| compound | space group | functional | remark | result |
|---|---|---|---|---|
| C6H4ClCu2N5 | Cc | r2SCAN+rVV10 | - | closest C–H contact distance 1.08 Å; NN N–N separation 1.32 Å; closest C–N contact distance 1.34 Å; NN C–C separation 1.38 Å; closest Cu–N contact distance 1.88 Å; closest Cu–Cl contact distance 2.42 Å |
| YScZnGa | F-43m | r2SCAN meta-GGA | - | density of states at the Fermi level 0.64 per eV per atom |
| Ba2Bi2CuZnF14 | C2/c | r2SCAN meta-GGA | - | unsigned on-site spin magnetic moment (Cu, w/ SOC) 0.77 μB; net μ_spin (SOC) 1.00 μB per formula unit |
| MgZnW2N4 | P-3m1 | r2SCAN meta-GGA | - | volume per atom 9.9 Å3/atom |
| RhPdCu3 | Cm | r2SCAN meta-GGA | - | small-sphere absorption in water over the 400–700 nm range 16 μm²/μm³; small-sphere absorption in water over the 700–1350 nm range 3.1 μm²/μm³ |
| CdCo4O8 | C2/m | r2SCAN+U | - | effective mass of electrons along the crystallographic b axis 3.6 m₀; electron effective mass along a direction 10° from [100] 7.2 m₀; conduction-band effective mass at 10° from the normal to the (001) plane 14 m₀ |
| Ti3RhIrIn3 | P-6 | r2SCAN meta-GGA | - | elastic stiffness constant C11 241 GPa; elastic stiffness constant C12 115 GPa; elastic stiffness constant C13 84.7 GPa; elastic stiffness constant C33 233 GPa; elastic stiffness constant C44 70.3 GPa |
| i-MAX Sc2V4Al3C3 | C2/c | r2SCAN meta-GGA | - | formation energy per atom -0.66 eV atom⁻¹ |
| Sc3Rh2In4 | P-6 | r2SCAN meta-GGA | - | dip position in the reflection spectrum 400 nm; reflectivity at the dip wavelength 47 % |
| CaNi4Ir | Cmmm | r2SCAN meta-GGA | - | ε_2 at 0.5 eV excluding the intraband (Drude) term 80; ε_2 at 0.75 eV excluding the intraband (Drude) term 62; ε_2 at 1 eV excluding the intraband (Drude) term 43; ε_2 at 1.25 eV excluding the intraband (Drude) term 34; ε_2 at 1.5 eV excluding the intraband (Drude) term 30; ε_2 at 2 eV excluding the intraband (Drude) term 26 |
| LaScNi2Sn2 | P-3m1 | r2SCAN meta-GGA | - | Ni 3d orbital occupancy per atom 8.9; band center ε_3d − E_F of occupied Ni states -1.68 eV; Sn 5s orbital occupancy per atom 1.4; band center ε_5s − E_F of occupied Sn states -7.74 eV; Sn 5p orbital occupancy per atom 3.2; band center ε_5p − E_F of occupied Sn states -2.54 eV |
| vanadia (V2O5) | Pnma | r2SCAN+rVV10 | - | effective mass of electrons along the crystallographic b axis 1.9 m₀; effective electron mass in the a direction 3.8 m₀; electron effective mass along the c axis 34 m₀ |
| Ba2Rh5Sn4 | Fmmm | r2SCAN meta-GGA | - | real part of the relative permittivity at 633 nm -0.48; absorptive part ε_2 of the complex permittivity for 633 nm light 13 |
| Y2Rh2Bi | P4/mbm | r2SCAN meta-GGA | - | modulus of rigidity (G) 32.9 GPa; Young's modulus 89.1 GPa; ν 0.36; crystal density 9.13 g/cc; hydrostatic bulk modulus 103 GPa; universal anisotropy index (5G_V/G_R + K_V/K_R − 6) 0.18 |
| ordered K1.5Na0.5F3 | C2/c | r2SCAN meta-GGA | - | ΔE_hull 59 meV/atom; energy of cohesion 3.24 eV atom⁻¹; crystal density 2.27 g/cc |
| Ti2CoP | P21/m | r2SCAN meta-GGA | - | computed band gap 0.00 eV |
| Sr2Ir4GeAs3 | P-4m2 | r2SCAN meta-GGA | - | spectral width of the hyperbolic regime 0.00 eV; mean ε2 over 800–2500 nm (interband only, no Drude term) 37 |
| Zr3RhAl3 | Cmcm | r2SCAN meta-GGA | - | ε_2 at 3 eV excluding the intraband (Drude) term 12; ε_2 at 5 eV excluding the intraband (Drude) term 8.9 |
| Ti5Zn4Ga | P4/mmm | r2SCAN meta-GGA | - | worst-axis resistivity scaling figure of merit ρ_0 × λ 27.9 ×10⁻¹⁶ Ω m²; spin polarization P of the electric current -2 % |
| Pd9ZnBi2 | P4/mmm | r2SCAN meta-GGA | - | volume per atom 16.3 Å3/atom |
| ScMn2C2 | Fddd | r2SCAN meta-GGA | metallic, and in good metals electrons carry most of the heat | B/G ratio 2.53; compressional wave velocity 7.53 km s⁻¹; speed of sound (transverse waves) 3.83 km s⁻¹; average speed of sound 4.29 km s⁻¹; Θ_D 579 K; minimum lattice thermal conductivity κ_min 1.7 W m-1 K-1 |
| Hf2FeRh | P4/mmm | r2SCAN meta-GGA | - | real part of the relative permittivity at 633 nm 0.95; absorptive part ε_2 of the complex permittivity for 633 nm light 21 |
| CuPtO4 | P21/c | r2SCAN+U | - | computed band gap including spin-orbit coupling 0.00 eV |
| Y3MgCu2AgIn2 | Amm2 | r2SCAN meta-GGA | - | unsigned quadrupole coupling constant (QCC) of Cu 16.8 MHz; highest-frequency Cu NQR line 8.62 MHz; principal component of the electric field gradient at the silver site 2.09 ×10²¹ V/m²; asymmetry parameter of the electric field gradient at Ag 0.65; principal component of the electric field gradient at the indium site -7.69 ×10²¹ V/m²; asymmetry parameter of the electric field gradient at In 0.01 |